First-principles data

Task: estimate the r2SCAN+rVV10 result for a film of rutile-type RuO2 (110) on orthorhombic Na2PtO2 (010).
Answer: shortest film–substrate distance 2.20 Å and interfacial dipole 1.72 eV

Task: estimate the r2SCAN result for BaW on top of a-Al2O3 (remark: a learned potential made the glass; this method failed a lab check: effective work function on HfO₂).
Answer: eWF 3.33 eV

Task: estimate the r2SCAN+rVV10 with HSE06 band edges result for cubic BaF2 (110) grown on SiO2 (100) (P4_12_12).
Answer: valence band lineup (BaF2 measured from SiO2) -0.915 eV and conduction band lineup (BaF2 measured from SiO2) 0.365 eV

Task: estimate the r2SCAN with HSE06 band edges result for the V3Si/Si (001) metal-semiconductor junction.
Answer: E_c − E_F at the interface 0.455 eV and E_F − E_v at the interface 0.664 eV

Task: estimate the r2SCAN+rVV10 with HSE06 band edges result for monoclinic Pt3Si (11-1)/cubic CaS (100) (remark: this method failed a lab check: a barrier's change between two metals on one substrate).
Answer: E_c − E_F at the interface 1.19 eV and E_F − E_v at the interface 2.21 eV

Q: What does r2SCAN+rVV10 give for W (110) on W2C (101) (ζ-Fe2N type)?
A: The interfacial cleavage energy is 5.03 J m-2, the work of adhesion (limited to the metal's work of cohesion) is 5.03 J m-2, the Young contact angle θ_Y is 73.4 degrees and the metal–substrate distance is 1.52 Å.

Q: What does r2SCAN+rVV10 with HSE06 band edges give for NbS2/ML TiS3 (remark: this method failed a lab check: a barrier's change between two contacts, against spectra)?
A: The E_c − E_F at the interface is 0.943 eV and the E_F − E_v at the interface is 0.172 eV.

Task: estimate the HSE06 with spin–orbit coupling result for In0.4375Ga0.5625As/In0.4375Al0.5625As grown on GaAs(001).
Answer: conduction band lineup (In0.4375Al0.5625As measured from In0.4375Ga0.5625As) 0.566 eV, valence band lineup (In0.4375Ga0.5625As measured from In0.4375Al0.5625As) 0.318 eV, calculated band gap of In0.4375Ga0.5625As 0.784 eV and calculated band gap of In0.4375Al0.5625As 1.67 eV

Task: estimate the r2SCAN+rVV10 with HSE06 band edges result for P42/mnm MgF2(110) on Cmcm BaZnOS(110).
Answer: valence band lineup (MgF2 measured from BaZnOS) -4.90 eV and conduction band lineup (MgF2 measured from BaZnOS) 1.35 eV

Task: estimate the r2SCAN+rVV10 result for P-3m1 MgCl2(0001) on Fd-3m C(110).
Answer: shortest film–substrate distance 3.34 Å

Q: What does r2SCAN+rVV10 with HSE06 band edges give for P21/c GeS2(001) on P63mc ZnO(10-10)?
A: The valence band lineup (GeS2 measured from ZnO) is -0.253 eV and the conduction band lineup (GeS2 measured from ZnO) is 0.684 eV.

Task: estimate the r2SCAN+rVV10 result for F-43m AlP(110) on Pnma SrH2(100).
Answer: work of separation (WoS) 1.44 J m-2, shortest film–substrate distance 1.65 Å and interfacial dipole 1.33 eV